{"compound": "gas-phase electron-impact dissociative ionization MoOFCl + e⁻ → Cl⁺ + MoOF + 2e⁻", "method": "B2GP-PLYP-D3(BJ)//ωB97X-D3(BJ)", "remark": "not checked against measurements", "thermochemical threshold energy at 0 K [eV]": 17.25}
{"compound": "gas-phase electron-impact dissociative ionization MnH(CO)5 + e⁻ → H⁺ + Mn(CO)5 + 2e⁻", "method": "ωB97M-V//ωB97X-D3(BJ)", "remark": "not checked against measurements", "thermochemical threshold energy at 0 K [eV]": 16.33}
{"compound": "capture of a free electron by vapor-phase MoCl(CO)3 with dissociation to MoCl(CO)2⁻ + CO", "method": "CCSD(T)//ωB97X-D3(BJ)", "remark": "not checked against measurements", "thermochemical threshold energy at 0 K [eV]": -0.72}
{"compound": "the gas-phase dissociative ionization e⁻ + GaBr3(thf) → GaBr2(thf) + Br⁺ + 2 e⁻", "system": "thf: tetrahydrofuran", "method": "r2SCAN-D4//ωB97X-D3(BJ)", "remark": "not checked against measurements", "thermochemical threshold energy at 0 K [eV]": 15.62}
{"compound": "gas-phase dissociative ionization e⁻ + SeMe(SMe) → Se(SMe)⁺ + CH3 + 2 e⁻", "method": "ωB97M-V//ωB97X-D3(BJ)", "remark": "not checked against measurements", "thermochemical threshold energy at 0 K [eV]": 10.80}
{"compound": "Li⁺ production in the gas phase through e⁻ + LiF → Li⁺ + F + 2e⁻", "method": "B2GP-PLYP-D3(BJ)//ωB97X-D3(BJ)", "remark": "not checked against measurements", "thermochemical threshold energy at 0 K [eV]": 11.28}
{"compound": "gas-phase dissociative ionization e⁻ + GeMe3(OCH2CF3) → GeMe3⁺ + OCH2CF3 + 2 e⁻", "method": "B2GP-PLYP-D3(BJ)//ωB97X-D3(BJ)", "remark": "not checked against measurements", "thermochemical threshold energy at 0 K [eV]": 10.50}
{"compound": "the gas-phase dissociative electron attachment e⁻ + TiCl3(SMe) → TiCl2(SMe)⁻ + Cl", "method": "CCSD(T)//ωB97X-D3(BJ)", "remark": "not checked against measurements; some of this molecule's thresholds have a large triples correction", "thermochemical threshold energy at 0 K [eV]": 2.44}
{"compound": "NH2⁻ + ZrCl2 fragmentation channel in DEA to gaseous ZrCl2(NH2)", "method": "B2GP-PLYP-D3(BJ)//ωB97X-D3(BJ)", "remark": "not checked against measurements", "thermochemical threshold energy at 0 K [eV]": 3.91}
{"compound": "gas-phase electron-impact dissociative ionization Pd(allyl) + e⁻ → allyl⁺ + Pd + 2e⁻", "method": "PBE0-D3(BJ)//ωB97X-D3(BJ)", "remark": "not checked against measurements", "thermochemical threshold energy at 0 K [eV]": 9.87}
{"compound": "gas-phase ion-pair dissociation e⁻ + InH3(C2H4) → InH2(C2H4)⁺ + H⁻ + e⁻", "method": "r2SCAN-D4//ωB97X-D3(BJ)", "remark": "not checked against measurements", "thermochemical threshold energy at 0 K [eV]": 8.42}
{"compound": "gas-phase dissociative ionization e⁻ + TiCp(OMe)3 → TiCp(OMe)2⁺ + OCH3 + 2 e⁻", "method": "PBE0-D3(BJ)//ωB97X-D3(BJ)", "remark": "not checked against measurements", "thermochemical threshold energy at 0 K [eV]": 9.73}
{"compound": "the gas-phase dissociative ionization e⁻ + ZrCl2(NMe2) → ZrCl2⁺ + NMe2 + 2 e⁻", "method": "B2GP-PLYP-D3(BJ)//ωB97X-D3(BJ)", "remark": "not checked against measurements", "thermochemical threshold energy at 0 K [eV]": 11.47}
{"compound": "gas-phase dissociative ionization e⁻ + Rh(MeCp)(CO) → Rh(CO) + MeCp⁺ + 2 e⁻", "method": "ωB97M-V//ωB97X-D3(BJ)", "remark": "not checked against measurements; a ground state's spin is unsure", "thermochemical threshold energy at 0 K [eV]": 10.83}
{"compound": "gas-phase dissociative ionization e⁻ + HNEt2 → NHEt + C2H5⁺ + 2 e⁻", "system": "parent molecule: diethylamine", "method": "B2GP-PLYP-D3(BJ)//ωB97X-D3(BJ)", "remark": "this method's mean absolute error is over its lab check's limit", "thermochemical threshold energy at 0 K [eV]": 11.45}
{"compound": "the gas-phase dissociative ionization e⁻ + AsN → As + N⁺ + 2 e⁻", "system": "parent molecule: arsenic mononitride", "method": "r2SCAN-D4//ωB97X-D3(BJ)", "thermochemical threshold energy at 0 K [eV]": 19.42}
{"compound": "gas-phase ion-pair formation e⁻ + AsCl2(NEt2) → AsCl2⁻ + NEt2⁺ (rearranged) + e⁻", "method": "PBE0-D3(BJ)//ωB97X-D3(BJ)", "remark": "not checked against measurements; a ground state's spin is unsure", "thermochemical threshold energy at 0 K [eV]": 5.94}
{"compound": "the gas-phase dissociative ionization e⁻ + IrF2(NH2) → IrF(NH2)⁺ + F + 2 e⁻", "method": "B2GP-PLYP-D3(BJ)//ωB97X-D3(BJ)", "remark": "not checked against measurements; spin-contaminated", "thermochemical threshold energy at 0 K [eV]": 13.14}
{"compound": "gas-phase dissociative electron attachment e⁻ + HfCpBr3 → HfCpBr2⁻ + Br", "method": "ωB97M-V//ωB97X-D3(BJ)", "remark": "not checked against measurements; a ground state's spin is unsure", "thermochemical threshold energy at 0 K [eV]": 3.44}
{"compound": "Ru(OH)⁺ + OH⁻ channel in the electron-impact ion-pair dissociation of gas-phase Ru(OH)2", "method": "B2GP-PLYP-D3(BJ)//ωB97X-D3(BJ)", "remark": "not checked against measurements", "thermochemical threshold energy at 0 K [eV]": 9.88}
{"compound": "electron-impact fragmentation of Fe(CO)(NO) gas into the anion Fe(NO)⁻ and the cation CO⁺", "method": "r2SCAN-D4//ωB97X-D3(BJ)", "remark": "not checked against measurements", "thermochemical threshold energy at 0 K [eV]": 14.57}
{"compound": "gas-phase dissociative electron attachment e⁻ + TiCl3(NEt2) → TiCl2(NEt2)⁻ + Cl", "method": "B2GP-PLYP-D3(BJ)//ωB97X-D3(BJ)", "remark": "not checked against measurements", "thermochemical threshold energy at 0 K [eV]": 3.26}
{"compound": "gas-phase dissociative electron attachment e⁻ + SiMe(NMe2)2 → SiMe(NMe2) + NMe2⁻", "method": "PBE0-D3(BJ)//ωB97X-D3(BJ)", "remark": "not checked against measurements", "thermochemical threshold energy at 0 K [eV]": 1.88}
{"compound": "gas-phase ion-pair dissociation e⁻ + GaBr3 → GaBr2⁺ + Br⁻ + e⁻", "method": "ωB97M-V//ωB97X-D3(BJ)", "remark": "not checked against measurements", "thermochemical threshold energy at 0 K [eV]": 7.99}
{"compound": "gas-phase electron-impact dissociative ionization RuI2(CO)4 + e⁻ → I⁺ + RuI(CO)4 + 2e⁻", "method": "ωB97M-V//ωB97X-D3(BJ)", "remark": "not checked against measurements; includes a large, rough spin-orbit shift", "thermochemical threshold energy at 0 K [eV]": 12.49}
{"compound": "NH2⁻ + RhCl2 fragmentation channel in DEA to gaseous RhCl2(NH2)", "method": "PBE0-D3(BJ)//ωB97X-D3(BJ)", "remark": "not checked against measurements; a ground state's spin is unsure", "thermochemical threshold energy at 0 K [eV]": 1.55}
{"compound": "gas-phase ion-pair formation e⁻ + MoOCl(NEt2) → MoOCl⁻ + NEt2⁺ (rearranged) + e⁻", "method": "r2SCAN-D4//ωB97X-D3(BJ)", "remark": "not checked against measurements; a ground state's spin is unsure", "thermochemical threshold energy at 0 K [eV]": 7.26}
{"compound": "the gas-phase dissociative electron attachment e⁻ + Mg(NH2)(NEt2) → Mg(NEt2) + NH2⁻", "method": "ωB97M-V//ωB97X-D3(BJ)", "remark": "not checked against measurements", "thermochemical threshold energy at 0 K [eV]": 3.06}
{"compound": "the gas-phase ion-pair formation e⁻ + ZnMeCl → ZnMe⁺ + Cl⁻ + e⁻", "method": "PBE0-D3(BJ)//ωB97X-D3(BJ)", "remark": "not checked against measurements", "thermochemical threshold energy at 0 K [eV]": 8.40}
{"compound": "gas-phase dissociative electron attachment e⁻ + TaF4(NHMe) → TaF3(NHMe)⁻ + F", "method": "B2GP-PLYP-D3(BJ)//ωB97X-D3(BJ)", "remark": "not checked against measurements", "thermochemical threshold energy at 0 K [eV]": 4.87}
{"compound": "gas-phase dissociative ionization e⁻ + BMe2(O2CH) → BMe(O2CH) + CH3⁺ + 2 e⁻", "method": "PBE0-D3(BJ)//ωB97X-D3(BJ)", "remark": "not checked against measurements", "thermochemical threshold energy at 0 K [eV]": 13.30}
{"compound": "gas-phase dissociative ionization e⁻ + SnH(NMe2) → Sn(NMe2) + H⁺ + 2 e⁻", "method": "CCSD(T)//ωB97X-D3(BJ)", "remark": "not checked against measurements", "thermochemical threshold energy at 0 K [eV]": 16.32}